{"formula": "Cu", "sg": "Fm-3m", "case": "Ta-Ta pair (Ta on Cu's site), 108-site supercell", "xc": "PBEsol on rescaled r2SCAN geometries", "remark": "not checked against measurements; the interaction reaches far, so further shells and periodic images may matter; only an order of magnitude, with no vibrational entropy", "log10 of the equilibrium association constant K = [XY]/([X][Y]) in dilute solution at 100 °C (pair and free-solute concentrations per host atom)": 3.6, "log10 of the equilibrium association constant K = [XY]/([X][Y]) in dilute solution at 400 °C (pair and free-solute concentrations per host atom)": 2.6}
{"formula": "Mo", "sg": "Im-3m", "case": "N-P pair (interstitial N and P on Mo's site), 108-site supercell", "xc": "DFT (r2SCAN)", "remark": "not checked against measurements; the interaction reaches far, so further shells and periodic images may matter; only an order of magnitude, with no vibrational entropy", "log10 of the equilibrium association constant K = [XY]/([X][Y]) in dilute solution at 100 °C (pair and free-solute concentrations per host atom)": 9.8, "log10 of the equilibrium association constant K = [XY]/([X][Y]) in dilute solution at 400 °C (pair and free-solute concentrations per host atom)": 5.6}
{"formula": "NiAl", "sg": "Pm-3m", "case": "Si–O complex, with Si substituting for Al and O sitting off-center in the Ni vacancy,, CsCl type structure, 108-site supercell", "xc": "RPBE on rescaled r2SCAN geometries", "remark": "not checked against measurements; may include binding to the vacancy beside O; only an order of magnitude, with no vibrational entropy", "log10 of the equilibrium association constant K = [XY]/([X][Y]) in dilute solution at 100 °C (pair and free-solute concentrations per host atom)": 1.9, "log10 of the equilibrium association constant K = [XY]/([X][Y]) in dilute solution at 400 °C (pair and free-solute concentrations per host atom)": 1.7}
{"formula": "Al", "sg": "Fm-3m", "case": "Co_Al-O_i pair, 108-site supercell", "xc": "RPBE on rescaled r2SCAN geometries", "remark": "not checked against measurements; too high if the lone guest has a lower state with a moment; may not be converged with the k-mesh; only an order of magnitude, with no vibrational entropy", "log10 of the equilibrium association constant K = [XY]/([X][Y]) in dilute solution at 100 °C (pair and free-solute concentrations per host atom)": 1.2, "log10 of the equilibrium association constant K = [XY]/([X][Y]) in dilute solution at 400 °C (pair and free-solute concentrations per host atom)": 1.2}
{"formula": "Ru", "sg": "P63/mmc", "case": "Mn-C pair (Mn on Ru's site and interstitial C), 96-site supercell", "xc": "DFT (r2SCAN)", "remark": "not checked against measurements; the functionals find different magnetic states; only an order of magnitude, with no vibrational entropy", "log10 of the equilibrium association constant K = [XY]/([X][Y]) in dilute solution at 100 °C (pair and free-solute concentrations per host atom)": 5.0, "log10 of the equilibrium association constant K = [XY]/([X][Y]) in dilute solution at 400 °C (pair and free-solute concentrations per host atom)": 3.1}